MgNb2RuSe6 (P-1)
functional: r2SCAN+rVV10
calculated least direct gap: 0.35 eV

PrZn₃WN₅ (P2₁)
functional: r²SCAN
remark: 4f levels left out
calculated least direct gap: 1.66 eV